{"formula": "CrCo3", "case": "film with its surfaces parallel to the (0001) planes, about 8 Å thick, with Fe for the outermost Co", "xc": "DFT-PBEsol", "remark": "doubtful", "mean nearest-neighbour distance [Å]": 2.390, "vertical distance between the top and bottom atoms [Å]": 5.940, "nearest-neighbor distance between a substituted site and the rest of the film [Å]": 2.402}
{"formula": "In2AlAs2Sb", "sg": "Cm", "case": "(010) surface, 6.5 Å film", "xc": "hybrid DFT (HSE06)", "mean nearest-neighbour distance [Å]": 2.555, "height difference between the highest and lowest nuclei in the film [Å]": 5.077, "min. internuclear distance [Å]": 2.420}
{"formula": "SrAgO2(110) surface", "sg": "C2/m, no. 12", "case": "14.3 Å film", "xc": "DFT (r2SCAN)", "mean nearest-neighbour distance [Å]": 2.142, "height difference between the highest and lowest nuclei in the film [Å]": 13.43, "min. internuclear distance [Å]": 1.957}
{"formula": "Nb4W2Mo3", "sg": "P-3m1", "case": "(11-20) surface, 9.0 Å film", "xc": "DFT (r2SCAN)", "mean nearest-neighbour distance [Å]": 2.691, "height difference between the highest and lowest nuclei in the film [Å]": 6.779, "min. internuclear distance [Å]": 2.639}